Simulation summary

| Compound | Symmetry | Case | Functional | Remark | Surface energy per unit area [J m-2] |
|---|---|---|---|---|---|
| Bi4 Sb3 Te1 (111) surface | Pm, #6 | - | RPBE | - | 0.15 |
| B2 ScPd (111) surface | - | - | r²SCAN+rVV10 | - | 1.69 |
| Er2 Fe1 Ga8 (001) surface | P4/mmm, #123 | - | r2SCAN | - | 1.16 |
| Bi3 Pb5 (100) surface | I4/mcm, #140 | - | r²SCAN+rVV10 | - | 0.46 |
| B3 Ir5 Sc2 (001) surface | P4/mbm, #127 | - | r2SCAN | perhaps lowered by a distortion | 2.06 |
| BaTa2O6 (barium metatantalate) | Pbam, #55 | (120)-oriented surface | r2SCAN | - | 0.98 |
| Cd1 N2 Si1 (120) surface | Pmc2_1, #26 | - | r2SCAN | - | 1.43 |
| ZrRuTe | F-43m | (110) surface | r2SCAN | - | 1.40 |
| Ag1 Se3 Sn2 (33-1) surface | C2/m, #12 | - | r²SCAN+rVV10 | - | 0.43 |
| Cr3CN | Cmcm | (011) surface | r2SCAN | - | 1.68 |
| N1 O1 Zr6 (01-12) surface | R-3, #148 | - | r2SCAN | - | 1.95 |
| Ca1 Cd2 Sb2 (10-11) surface | P-3m1, #164 | - | r²SCAN+rVV10 | - | 0.49 |
| As32 Be16 Sn15 Tc1 (110) surface | P-4, #81 | - | r2SCAN | - | 0.83 |
| BiScTe3 | R3m | (01-18) surface | r²SCAN+D4 | - | 0.43 |
| Al1 Ca1 Ge2 (10-11) surface | P-3m1, #164 | - | r2SCAN | - | 0.75 |
| Al1 Hf2 Mn8 Nb1 (0001) surface | P3m1, #156 | - | r2SCAN | - | 2.52 |
| Co5 Ir4 (101) surface | I4/mmm, #139 | - | r2SCAN | - | 2.48 |
| Au4 Sc1 Zr1 (112) surface | P4/mmm, #123 | - | r2SCAN | - | 1.55 |
| ordered Ta0.1875Nb0.8125 (111) surface | Amm2, #38 | - | r2SCAN | - | 2.29 |
| Co1 P1 Zr2 (111) surface | P2_1/m, #11 | spin polarisation off | PBEsol | - | 1.81 |
| Ag16 Ge1 Se32 Si7 Zn8 (101) surface | I-4, #82 | - | r2SCAN | - | 0.32 |
| ZnMnO3 | R-3 | (0001) surface | r²SCAN+U | - | 0.65 |
| HgNO3 (mercurous nitrate) | P2_1, #4 | (001)-oriented surface | r2SCAN | - | 0.13 |
| S2 Se1 Zn3 (13-3) surface | Cc, #9 | - | r2SCAN | - | 0.50 |
| Nb2ReB2 | P4/mbm | (201) surface | r2SCAN | - | 3.11 |
| In1 La1 Pt1 (11-20) surface | P-62m, #189 | - | r2SCAN | - | 1.07 |
| Cd2 Mg1 S1 Se2 (010) surface | Cmc2_1, #36 | - | r2SCAN | - | 0.42 |
| Ge1 Pb1 S2 (111) surface | Pmc2_1, #26 | - | r²SCAN+rVV10 | - | 0.48 |
| Ho2Pd2In | P4/mbm | (211) surface | r2SCAN | - | 1.20 |
| B11 Ta8 (123) surface | Imm2, #44 | - | r2SCAN | - | 2.99 |
| Th5RuSb3 | P63/mcm | (10-10) surface | r²SCAN+rVV10 | - | 1.07 |
| LaPd3Pt2 | Cmmm | (201) surface | r2SCAN | - | 1.52 |